Calculated properties

r²SCAN gives heavily gallium-doped Si3Ge (P-4m2) with 12.5% germanium-site substitution (1.5×10²¹ cm⁻³) (ordered alloy, periodic array of neutral dopants, at the undoped r2SCAN lattice, no spin-orbit coupling) (remark: the same calculation in HSE06 missed its lab check) a rigid-band m*_opt of the dopant-free host at matched hole concentration of 0.373 m_e and an unscreened plasma energy of the undoped host in the rigid-band approximation at the same hole concentration of 2.36 eV.
TASK on r²SCAN geometries predicts that heavily arsenic-doped Si3Ge (P-4m2) with 4.17% silicon-site substitution (1.5×10²¹ cm⁻³) (ordered alloy, periodic array of neutral dopants, site beside 2 Si and 2 Ge, at the undoped r2SCAN lattice, site symmetry mm2, no spin-orbit coupling) (remark: the same calculation in HSE06 missed its lab check; another form is close in energy, and other methods may prefer it) has an optical mass m_opt of the unperturbed host bands filled to the same electron concentration of 0.453 m_e and a ħω_p (unscreened, undoped host in the RBA, equal electron density) of 2.14 eV.
r²SCAN predicts that 0.781 at.% B-substituted Si (Fd-3m, impurity density 3.9×10²⁰ cm⁻³) (periodic array of neutral dopants, at the undoped r2SCAN lattice, no spin-orbit coupling) (remark: the same calculation in HSE06 missed its lab check) has a rigid-band m*_opt of the dopant-free host at matched hole concentration of 0.343 m_e and an unscreened plasma energy of the undoped host in the rigid-band approximation at the same hole concentration of 1.25 eV.
TASK on r²SCAN+rVV10 geometries gives 2H-WSe2 (space group P63/mmc) with Nb replacing 3.12% of the W atoms (5.0×10²⁰ cm⁻³) (bulk layered crystal, periodic array of neutral dopants, at the undoped r2SCAN+rVV10 lattice, no spin-orbit coupling) (remark: the same calculation in HSE06 missed its lab check) a rigid-band m*_opt of the dopant-free host at matched hole concentration of 0.836 m_e and an unscreened plasma energy of the undoped host in the rigid-band approximation at the same hole concentration of 0.912 eV.
r²SCAN on r²SCAN+rVV10 geometries gives 2H-MoSe2 (space group P63/mmc) with Re replacing 3.12% of the Mo atoms (5.0×10²⁰ cm⁻³) (bulk layered crystal, periodic array of neutral dopants, at the undoped r2SCAN+rVV10 lattice, no spin-orbit coupling) (remark: the same calculation in HSE06 missed its lab check) an optical mass m_opt of the unperturbed host bands filled to the same electron concentration of 0.668 m_e and a ħω_p (unscreened, undoped host in the RBA, equal electron density) of 1.02 eV.
HSE06 on r²SCAN+rVV10 geometries predicts that 2H-WSe2 (P63/mmc) with As on 6.25% of the Se sites (2.0×10²¹ cm⁻³) (bulk layered crystal, periodic array of neutral dopants, at the undoped r2SCAN+rVV10 lattice, no spin-orbit coupling) (remark: this method missed its lab check; the sampled k-points may miss some valleys) has a conductivity effective mass of the undoped host with an equal hole concentration in jellium of 0.798 m_e and an unscreened plasma energy Ep of the host crystal with the same hole density compensated by jellium instead of dopant ions of 1.87 eV.
LAK on r²SCAN geometries gives 4H-SiC (P63mc) with Ga on 1.56% of the Si sites (7.6×10²⁰ cm⁻³) (periodic array of neutral dopants, site beside 4 C (hexagonal), at the undoped r2SCAN lattice, site symmetry 3m, no spin-orbit coupling) (remark: the same calculation in HSE06 missed its lab check; another form is close in energy, and other methods may prefer it) a rigid-band m*_opt of the dopant-free host at matched hole concentration of 1.09 m_e and an unscreened plasma energy of the undoped host in the rigid-band approximation at the same hole concentration of 0.978 eV.
LAK on r²SCAN geometries predicts that As-doped Si3Ge (P-4m2, 2.08% of Si sites substituted, 7.5×10²⁰ cm⁻³) (ordered alloy, periodic array of neutral dopants, site beside 2 Si and 2 Ge, at the undoped r2SCAN lattice, site symmetry mm2, no spin-orbit coupling) (remark: the same calculation in HSE06 missed its lab check; another form is close in energy, and other methods may prefer it) has an optical mass m_opt of the unperturbed host bands filled to the same electron concentration of 0.456 m_e and a ħω_p (unscreened, undoped host in the RBA, equal electron density) of 1.51 eV.
TASK on r²SCAN geometries gives the 4H polytype of SiC (P6₃mc) in which antimony occupies 1.56% of the silicon sites (7.6×10²⁰ dopants per cm³) (periodic array of neutral dopants, site beside 4 C (hexagonal), at the undoped r2SCAN lattice, site symmetry 3m, no spin-orbit coupling) (remark: the same calculation in HSE06 missed its lab check; another form is close in energy, and other methods may prefer it) an optical mass m_opt of the unperturbed host bands filled to the same electron concentration of 0.407 m_e and a ħω_p (unscreened, undoped host in the RBA, equal electron density) of 1.60 eV.
r²SCAN on r²SCAN+rVV10 geometries gives 2H-MoSe2 (P63/mmc) with Ta on 12.5% of the Mo sites (2.0×10²¹ cm⁻³) (bulk layered crystal, periodic array of neutral dopants, at the undoped r2SCAN+rVV10 lattice, no spin-orbit coupling) (remark: the same calculation in HSE06 missed its lab check) a rigid-band m*_opt of the dopant-free host at matched hole concentration of 1.05 m_e and an unscreened plasma energy of the undoped host in the rigid-band approximation at the same hole concentration of 1.63 eV.
r²SCAN predicts that Si (Fd-3m) with Al on 1.56% of the Si sites (7.7×10²⁰ cm⁻³) (periodic array of neutral dopants, at the undoped r2SCAN lattice, no spin-orbit coupling) (remark: the same calculation in HSE06 missed its lab check) has a rigid-band m*_opt of the dopant-free host at matched hole concentration of 0.365 m_e and an unscreened plasma energy of the undoped host in the rigid-band approximation at the same hole concentration of 1.71 eV.
r²SCAN on r²SCAN+rVV10 geometries gives 2H-WSe2 (P63/mmc) with Ta on 4.17% of the W sites (6.7×10²⁰ cm⁻³) (bulk layered crystal, periodic array of neutral dopants, at the undoped r2SCAN+rVV10 lattice, no spin-orbit coupling) (remark: the same calculation in HSE06 missed its lab check) a rigid-band m*_opt of the dopant-free host at matched hole concentration of 0.858 m_e and an unscreened plasma energy of the undoped host in the rigid-band approximation at the same hole concentration of 1.04 eV.
LAK on r²SCAN+rVV10 geometries gives substitutionally doped 2H-MoSe2 (P63/mmc, P on Se, site fraction 6.25%, N_P = 2.0×10²¹ cm⁻³) (bulk layered crystal, periodic array of neutral dopants, at the undoped r2SCAN+rVV10 lattice, no spin-orbit coupling) (remark: the same calculation in HSE06 missed its lab check) a rigid-band m*_opt of the dopant-free host at matched hole concentration of 1.05 m_e and an unscreened plasma energy of the undoped host in the rigid-band approximation at the same hole concentration of 1.63 eV.
r²SCAN predicts that SiGe:P (F-43m, N_P = 3.7×10²⁰ cm⁻³, 1.56% of Ge sites) (ordered alloy, periodic array of neutral dopants, at the undoped r2SCAN lattice, no spin-orbit coupling) (remark: the same calculation in HSE06 missed its lab check) has an optical mass m_opt of the unperturbed host bands filled to the same electron concentration of 0.333 m_e and a ħω_p (unscreened, undoped host in the RBA, equal electron density) of 1.23 eV.
HSE06 on r²SCAN geometries predicts that Te-doped Si3Ge (P-4m2, 2.08% of Si sites substituted, 7.5×10²⁰ cm⁻³) (ordered alloy, periodic array of neutral dopants, site beside 2 Si and 2 Ge, at the undoped r2SCAN lattice, site symmetry mm2, no spin-orbit coupling) (remark: this method missed its lab check; another form is close in energy, and other methods may prefer it) has an optical mass m_opt of the unperturbed host bands filled to the same electron concentration of 0.446 m_e and a ħω_p (unscreened, undoped host in the RBA, equal electron density) of 2.16 eV.
r²SCAN on r²SCAN+rVV10 geometries gives substitutionally doped 2H-MoSe2 (P63/mmc, Cl on Se, site fraction 6.25%, N_Cl = 2.0×10²¹ cm⁻³) (bulk layered crystal, periodic array of neutral dopants, at the undoped r2SCAN+rVV10 lattice, no spin-orbit coupling) (remark: the same calculation in HSE06 missed its lab check; the sampled k-points may miss some valleys) an optical effective mass of the undoped host with the same number of electrons added in a jellium background of 0.773 m_e and an unscreened plasma frequency of the undoped host with the same number of electrons in a jellium background of 1.90 eV.